Simulation summary

GeTeSe in P21/m, at 600 K by r2SCAN+rVV10 => cubic forces at classical thermal displacements percent of harmonic 28, four phonon percent of heat carrying phonons scattering 18, tunnelling percent of conductivity 15
GdScSi (gadolinium scandium silicide) in I4/mmm by DFT (r2SCAN) => rms displacement at 298 K (Gd, c) 0.073 Å, rms displacement at 298 K (Gd, perpendicular to c) 0.084 Å, rms displacement at 298 K (Sc, c) 0.098 Å, rms displacement at 298 K (Sc, perpendicular to c) 0.084 Å, rms displacement at 298 K (Si, c) 0.079 Å, rms displacement at 298 K (Si, perpendicular to c) 0.084 Å
BeCdGe2As4 in I-4, electrons by r2SCAN with spin–orbit coupling (remark: The undoped crystal's own electrons and holes change the coefficient by 10 μV/K or more up to 10¹⁹ per cm³ at 900 K, and the second set's often at heavier doping and lower temperature too. Those values hang on the gap, and on giving electrons and holes the same relaxation time. r2SCAN usually makes a gap too narrow. HSE06 gives these bands a gap of 0.91 eV) => Seebeck coefficient at 900 K (doping 1e+18 per cm³) -225 μV/K, Seebeck coefficient at 900 K (doping 1e+19 per cm³) -333 μV/K, Seebeck coefficient at 900 K (doping 1e+20 per cm³) -178 μV/K, Seebeck coefficient at 900 K (doping 1e+21 per cm³) -100 μV/K
TiNb3N4 (titanium niobium nitride) in Pm-3m by DFT (r2SCAN) (remark: has imaginary modes; without LO-TO splitting) => highest zone-center phonon 495 cm-1
CdPt3O6 in Cmmm, at 600 K by DFT (r2SCAN) => lattice thermal conductivity (a) 17 W/(m K), lattice thermal conductivity (b) 15 W/(m K), lattice thermal conductivity (c) 22 W/(m K)
YIrSi3 (yttrium iridium silicide) in I4mm by PBEsol with spin–orbit coupling => root mean square Fermi speed 0.61 ×10⁶ m/s, coupling weighted logarithmic mean phonon energy 20 meV, coupling weighted root mean square phonon energy 27 meV, lambda times mean square phonon energy 270 meV², phonon energy below which half of lambda lies 17 meV, highest phonon energy 58 meV
AgBiCr4O14 (silver bismuth chromium oxide) in I4 by DFT (r2SCAN) => strongest infrared line 823 cm-1, strongest infrared line's intensity 8164 km/mol, total infrared intensity 20784 km/mol, highest polar longitudinal frequency 1053 cm-1
Mg2Al2Se3S2 in P-3m1 by r2SCAN+rVV10 (remark: without LO-TO splitting) => highest zone-center phonon 577 cm-1